{"compound": "Mg2TaVO6", "space_group": "R3", "method": "r²SCAN + SOC", "V orbital moment for magnetization along [−0.02 1 0.01] [Bohr magnetons]": -0.039, "V orbital moment for magnetization along [1 0.51 0.05] [Bohr magnetons]": -0.040}
{"compound": "FeAs4", "space_group": "C2/m", "method": "HSE06 + SOC", "intrinsic conductivity per unit relaxation time (σ/τ) at T = 600 K [×10¹⁸ per Ω m s]": 0.010, "intrinsic conductivity per unit relaxation time (σ/τ) at T = 900 K [×10¹⁸ per Ω m s]": 0.18}
{"compound": "Mg2MnN2", "space_group": "C2/m", "method": "r2SCAN", "minimum spin-wave velocity [km/s]": 18}
{"compound": "BiAlRhO6", "space_group": "P-31c", "method": "r2SCAN", "magnetic ordering (Curie) temperature [K]": 119, "spin-wave stiffness [meV Å²]": 211, "magnetic exchange stiffness (A_ex) [pJ/m]": 0.86}
{"compound": "TiAl3-type VPd3", "method": "r2SCAN", "rms displacement of V along c at 298 K [angstrom]": 0.075, "V RMS displacement ⊥ c at 298 K [angstrom]": 0.078, "rms displacement of Pd along c at 298 K [angstrom]": 0.073, "Pd RMS displacement ⊥ c at 298 K [angstrom]": 0.081}
{"compound": "Ca3Ni8In4", "space_group": "P6_3mc", "method": "r2SCAN", "width of the hyperbolic region [eV]": 0.00}
{"compound": "MnFeN2", "space_group": "I-42d", "method": "r2SCAN", "spin-wave stiffness [meV Å²]": 2070, "magnetic exchange stiffness (A_ex) [pJ/m]": 19}
{"compound": "HgInPSe", "space_group": "R3m", "system": "hole carriers", "method": "HSE06 + SOC", "thermopower at 900 K for a doping level of 1e+18 cm⁻³ [μV/K]": 119, "thermopower at 900 K for a doping level of 1e+19 cm⁻³ [μV/K]": 428, "thermopower at 900 K for a doping level of 1e+20 cm⁻³ [μV/K]": 256, "thermopower at 900 K for a doping level of 1e+21 cm⁻³ [μV/K]": 112}
{"compound": "RbNaAgP", "space_group": "P21/m", "method": "r²SCAN+rVV10 shifted to the HSE06 gap", "α at 589 nm (direct transitions only) [per μm]": 13}
{"compound": "La2ScAlO6", "space_group": "P2_1/c", "system": "Vac_O center, site multiplicity 4, Wyckoff letter e, coordinates 0.19 0.01 0.26", "method": "r²SCAN with HSE06 band edges", "double acceptor level (-/2-) below E_c [eV]": 0.24}
{"compound": "TlMnBr4", "space_group": "P-1", "method": "r²SCAN + SOC", "Mn orbital moment for magnetization along [1 0.59 −0.16] [Bohr magnetons]": 0.042, "Mn orbital moment for magnetization along [1 −0.51 0.10] [Bohr magnetons]": 0.026}
{"compound": "EuThSi2O7", "space_group": "C2", "method": "r²SCAN+U", "magnetic ordering (Curie) temperature [K]": 0.37, "mean-field critical temperature [K]": 0.49, "Curie–Weiss temperature [K]": 0.49, "spin-wave bandwidth [meV]": 0.054, "spin-wave stiffness [meV Å²]": 0.21, "magnetic exchange stiffness (A_ex) [pJ/m]": 0.00}
{"compound": "Ca3Al2O6", "space_group": "I4/mmm", "system": "La_Ca center, 4e site at (0, 0, 0.18), most favorable growth conditions for the defect", "method": "r²SCAN with HSE06 band edges", "E_f(q = 0, E_F = E_VBM) [eV]": 0.95}
{"compound": "MnRh8Pt2", "space_group": "C2/m", "method": "r2SCAN", "main component V_zz of the EFG tensor at Pt [×10²¹ V/m²]": -1.23, "asymmetry parameter η of the Pt EFG tensor": 0.55}
{"compound": "Sr6AuN", "space_group": "C2/m", "method": "r²SCAN+rVV10", "N quadrupolar coupling magnitude [MHz]": 0.125, "N NQR frequency ν_NQR (highest line) [MHz]": 0.119}
{"compound": "Ba2IrSbN", "space_group": "P4/mmm", "method": "r²SCAN+rVV10", "Ir quadrupolar coupling magnitude [MHz]": 1282, "Ir NQR frequency ν_NQR (highest line) [MHz]": 641}
{"compound": "Fe4Zn3", "space_group": "I4/mmm", "method": "r²SCAN + SOC", "magnetic anisotropy energy density [MJ/m³]": 1.06, "magnetocrystalline anisotropy (MCA) [meV per magnetic atom]": 0.15}
{"compound": "Nb2AuAl", "space_group": "P4/mmm", "system": "Au-197 Moessbauer spectrometry", "method": "r2SCAN", "Au quadrupole splitting [mm/s]": -2.47, "main component V_zz of the EFG tensor at Au [×10²¹ V/m²]": -23.3, "asymmetry parameter η of the Au EFG tensor": 0.00}
{"compound": "TiFe3", "space_group": "Cmcm", "method": "r²SCAN + SOC", "Ti orbital magnetic moment (spin quantization axis along c) [Bohr magnetons]": -0.019, "orbital moment μ_L of Ti for spins parallel to the a axis [Bohr magnetons]": -0.019}
{"compound": "PuPd2Au4", "space_group": "I4/mmm", "method": "r2SCAN", "Au quadrupolar coupling magnitude [MHz]": 278, "Au NQR frequency ν_NQR (highest line) [MHz]": 155}
{"compound": "Cmcm TlI(111) on top of P4mm BaTiO3(110)", "method": "r²SCAN+rVV10 with HSE06 band edges", "remark": "this method missed its lab check", "electron barrier from BaTiO3 into TlI [eV]": 0.31}
{"compound": "LaYZn2As2O2", "space_group": "P4mm", "system": "Gd_La center, Δμ at the growth limit of lowest defect ΔH_f", "method": "r²SCAN with HSE06 band edges", "E_f(q = 0, E_F = E_VBM) [eV]": -0.07}
{"compound": "Mn3Al", "space_group": "I4/mmm", "method": "r2SCAN", "Curie–Weiss temperature [K]": -811}
{"compound": "NiPt5", "space_group": "C2/m", "method": "r²SCAN + SOC", "Ni orbital moment for magnetization along [0.79 0 1] [Bohr magnetons]": 0.009, "m_orb(Ni) for M ∥ b [Bohr magnetons]": 0.011}
{"compound": "TaNi2Au", "space_group": "I-4m2", "system": "Au-197 Moessbauer spectrometry", "method": "r2SCAN", "Au quadrupole splitting [mm/s]": -0.93, "main component V_zz of the EFG tensor at Au [×10²¹ V/m²]": -8.74, "asymmetry parameter η of the Au EFG tensor": 0.00}
{"compound": "rutile SnO2", "space_group": "P4_2/mnm", "system": "Cu_i center", "method": "r²SCAN with HSE06 band edges", "triple donor level (3+/2+) above E_v [eV]": 0.35, "donor level (+/0) above E_v [eV]": 2.81}
{"compound": "BaMnAgAs2", "space_group": "I-4m2", "method": "r²SCAN + SOC", "Mn orbital magnetic moment (spin quantization axis along c) [Bohr magnetons]": 0.012, "As orbital magnetic moment (spin quantization axis along c) [Bohr magnetons]": 0.006, "orbital moment μ_L of Mn for spins parallel to the a axis [Bohr magnetons]": 0.015, "orbital moment μ_L of As for spins parallel to the a axis [Bohr magnetons]": 0.008}
{"compound": "La2W2O9", "space_group": "P-1", "system": "W_i center, Δμ at the growth limit of lowest defect ΔH_f", "method": "r²SCAN with HSE06 band edges", "E_f(q = +6, E_F = E_VBM) [eV]": -14.68, "E_f(q = +5, E_F = E_VBM) [eV]": -12.52, "E_f(q = +3, E_F = E_VBM) [eV]": -7.15, "E_f(q = +2, E_F = E_VBM) [eV]": -4.03, "E_f(q = +1, E_F = E_VBM) [eV]": -0.37, "E_f(q = 0, E_F = E_VBM) [eV]": 3.36}
{"compound": "ZnMoN2", "space_group": "P6_3/mmc", "system": "hole carriers", "method": "HSE06 + SOC", "peak thermoelectric power factor per relaxation time at 900 K [×10¹⁰ W/(m K² s)]": 18}
{"compound": "Li4InTcO6", "space_group": "C2", "method": "r²SCAN shifted to the HSE06 gap", "α at 589 nm (direct transitions only) [per μm]": 37}
{"compound": "W3MoSe8", "space_group": "P-6m2", "method": "r²SCAN+rVV10 and r²SCAN", "valence-band Fröhlich constant": 0.023, "E_bind of the hole polaron [meV]": 0.76, "hole-polaron mass m_pol [m_0]": 1.0}
{"compound": "amorphous Al2Ca2O5 on GaN", "method": "r2SCAN", "remark": "a learned potential made the glass", "ρ (insulator) [g/cm^3]": 2.852, "relative permittivity of the insulating film at optical frequencies": 2.837}